At the r2SCAN level, UMn3B2 [P6/mmm] shows a net magnetic moment of 0.62 μB/atom.

At the r2SCAN+rVV10 level, rhombohedral BiI3 [R-3, #148] shows a net magnetic moment of 0.00 μB/atom.

At the r2SCAN+rVV10 level, Ca2Pt2Cd [Immm, #71] shows a net magnetic moment of 0.00 μB/atom.

According to r2SCAN, CuZn3 [P63/mmc, #194] has a net magnetic moment of 0.00 μB/atom.

At the r2SCAN+rVV10 level, Pt3Bi2 [R-3m] shows a net magnetic moment of 0.00 μB/atom.

At the r2SCAN+rVV10 level, MoO3·H2O [P-1, #2] shows a net magnetic moment of 0.00 μB/atom.

According to r2SCAN, ScTi4C2N3 [R-3m, #166] has a net magnetic moment of 0.00 μB/atom.

According to rev-vdW-DF2, PtTe2Br6 [P-1, #2] has a net magnetic moment of 0.00 μB/atom.